Simulation summary

wurtzite ZnO with Ca on 8.33% of the cation sites, stress-free, one quasi-random Zn44Ca4O48 cell / r²SCAN+rVV10 / volume per cation site 24.13 Å³ / c/a ratio 1.592 / mean internal parameter u 0.3834
Ru(0001), with a quarter layer of O in hcp hollows (2×2), surface Ru atom (bonded to H and 9 Ru, and to B of the adsorbate; 1.2 Å below the adsorbate-free surface's top heavy atom; one of 2 alike) beside reacted BH3 (split into BH2 (on O and Ru) and H (on Ru)), coverage 0.99 per nm² / RPBE ΔSCF on r²SCAN+rVV10 geometries (remark: its lab check passed, but had no case like this; other products may be lower) / core-level Ru 3d5/2 binding energy (from the Fermi level, calibrated to one measured line) 279.75 eV / core-level Ru 3d5/2 binding-energy shift (relative to the substrate's own line) -0.25 eV
amorphous In-Ga-Zn oxide (In:Ga:Zn = 3:1:2), metal atom (of those within 4 Å) whose 1s level changes most at an O vacancy (charge +2) / r²SCAN ΔSCF (remark: not checked against measurements; a learned potential made the glass; without the cell's charged background, about 0.2 eV higher per unit of positive charge; some sites include a lasting rearrangement of the glass) / core-level Zn 2p binding-energy shift (relative to its element's mean in the defect-free film, lowest of 9 sites where that is Zn) 0.39 eV / core-level Zn 2p binding-energy shift (relative to its element's mean in the defect-free film, highest of 9 sites where that is Zn) 0.95 eV / core-level Zn 2p binding-energy shift (relative to its element's mean in the defect-free film, mean over the 5 sites where it's bonded to 3 O) 0.70 eV / core-level Zn 2p binding-energy shift (relative to its element's mean in the defect-free film, mean over the 4 sites where it's bonded to 4 O) 0.47 eV
F-terminated amorphous SiO2 (4.1 F nm⁻²), reaction F* + HfCp(NMe2)3 → NMe2* + Hf(C5H5)F(NMe2)2 (HfCp(NMe2)3 = (cyclopentadienyl)tris(dimethylamido)hafnium), 1.45 nm² supercell / HSE06-D3(BJ)//r²SCAN+rVV10 (remark: not checked against measurements; one patch of a glass that a learned potential made; the slab has a lower form) / reaction energy (from the separated reactants to the adsorbed products) -1.37 eV / reaction energy (from the separated reactants to the separated products) -0.66 eV / desorption energy of the gaseous product 0.71 eV
Ni5LaP3 in Cmcm, No. 63, DFT-r2SCAN optimised structure, a0 < c0 < b0 / PBEsol / ballistic conductance per area (across the (111) plane) 0.460 ×10¹⁵ S/m²
C in Fd-3m, Ga on C's site / r²SCAN with HSE06 band edges (remark: the host's gap may be too narrow; this method missed its lab check) / transition level above valence band (0/-1) 1.31 eV / transition level below conduction band (0/-1) 3.98 eV
oxygen-vacancy–nitrogen complex near the amorphous SiO2/amorphous InGaZnO4 interface (model no. 2), 0.5 Å from interface 2 on the amorphous SiO2 side / HSE06 (remark: one site in one model; shallow levels aren't counted; includes a wider rearrangement of the stack) / stable charge with the Fermi level at the VBM of amorphous InGaZnO4 3 e / stable charge with the Fermi level at the CBM of amorphous InGaZnO4 -1 e
(0001) face of beta-Si3N4 bearing 6.0 NH2 and 6.0 NH species per square nanometre, Cl atom (in Cl4H2NSi2; bonded to Si; Cl-Si 2.05 Å; one of 3 alike) of the adsorbed product of the step N-Si(SiCl3)Cl2* + NH3 → N-Si(SiCl3)Cl(NH2)* + HCl (earlier: Si2Cl6 binds at N-H and loses Cl as HCl; SiCl3 = trichlorosilyl), adsorption density 0.67 nm⁻² / PBEsol ΔSCF on r²SCAN+rVV10 geometries (remark: not checked against measurements; the product may have lower forms) / core-level Cl 2p3/2 binding-energy shift (relative to Cl bonded to Si in gaseous Si2Cl6) -2.17 eV
GaInZnO4 in R3m, No. 160, calcium-on-gallium substitution (CaGa), ordered model, q = -1, n_def = 1×10²⁰ cm⁻³, without phonon-carrier scattering / HSE06 (partly with r²SCAN force constants) + T-matrix and Boltzmann transport (remark: the same calculation in r2SCAN missed its lab check on dopants that give free carriers; the defect's scattering is probably a little low; the real, disordered material conducts heat much less well) / lattice thermal conductivity at 300 K (perpendicular to c) 25.1 W/(m K) / lattice thermal conductivity at 300 K (along c) 18.2 W/(m K)
vacuum-separated ZrO2 (-101) slab containing 8 cation layers and constructed from the monoclinic structure (space group P21/c), NH3 coverage of 1 per 35 Å² on each side / r²SCAN+rVV10 (remark: not checked against measurements) / surface energy (mean of both faces, relative to the crystal and free NH3 at 0 K) 1.07 J/m2 / energy relative to the bulk monoclinic (P21/c) phase and free NH3 at 0 K 294.4 meV per cation / energy change from the bare film (per NH3 taken up, negative if favorable) -1.297 eV
SiOCN glass (H atomic fraction 11%, model stoichiometry Si40O40N18C10H14), one H2O molecule, one cell's bottleneck, ring composition 8 Si, 1 C, 2 N, 5 O, center 2.09 Å from the nearest unperturbed host atom, shortest guest–host distance 1.72 Å (H–O) / r²SCAN+rVV10 (remark: not checked against measurements; the glass is a bond-switching model; for the intact gas, which may also react with the glass) / barrier to permeation (highest point of the easiest path through the glass, relative to the free gas) -0.17 eV / barrier to diffusion (highest point of the easiest path through the glass, relative to the lowest site) 0.53 eV / zero-point correction to the barrier to permeation 0.10 eV
intermediate in the aqueous oxidation of the Si-H bond of Si(GeH3)2(OH)-H (a cluster model of SiGe) by H2O2, 3 further explicit waters, etchant at 1 mol/L, multistep oxidation; at this point: adduct / ωB97M-V/SMD//B3LYP-D4 / Si-H Wiberg bond order (bond to the leaving group) 0.78 / intrinsic atomic orbital charge on the central Si 0.83 e / intrinsic atomic orbital charge on the leaving H -0.26 e
CHCH2CH2C adsorbed on Ir(111) / r²SCAN+rVV10//rev-vdW-DF2 (remark: the same calculation in rev-vdW-DF2 missed its lab check) / formation energy (against CH4(g) and H2(g)) 2.99 eV
a Si dangling bond (backed by three O) with added S near the interface of SiO2 on Si(001), 3.1 Å into the amorphous SiO2 from interface 1 / r2SCAN (remark: one site in one model; the site was built around H, so may be tight; a lower structure may be missing; not checked against measurements) / passivation reaction energy (negative if exothermic) exchanging atoms with orthorhombic S8 (Fermi level at mid-gap of Si) -1.68 eV / passivation reaction energy (negative if exothermic) from H2S, releasing H2 (Fermi level at mid-gap of Si) -1.40 eV
a-HfO2 with 6.7 F/nm², etch step *HfF4 + HCl(g) → *HfF4-Cl + H (on 1 O) (HCl splitting its H-Cl bond), one Hf at the site coordinated before the step to O at 1.96, 2.03 and 2.03 Å and F at 2.16, 2.18, 2.25 and 2.43 Å, 1.19 nm² simulation cell / rev-vdW-DF2//r²SCAN+rVV10 (remark: not checked against measurements; a barrierless path may exist; a higher saddle may lie on the way; one patch of a glass that a learned potential made; one site of one small amorphous model; the saddle covers only a later part of the step; the saddle may be that of another motion; the surface is metastable, as it has a lower form) / activation barrier (from the start of the path) 0.37 eV / transition-state energy (relative to the separated reactants) -0.44 eV
wurtzite GaN in P63mc, No. 186, sodium-on-gallium substitution (NaGa), -2 charge state, excluding phonon scattering by free carriers, isotropic average / PBEsol (partly with r²SCAN force constants) + T-matrix and Boltzmann transport (remark: the same calculation in r2SCAN missed its lab check on dopants that give free carriers; the defect's scattering is probably a little low) / threshold defect concentration (lowering the lattice thermal conductivity at 300 K by 10%) 1.1e+19 cm⁻³ / threshold defect concentration (lowering the lattice thermal conductivity at 300 K by 50%) 1.4e+20 cm⁻³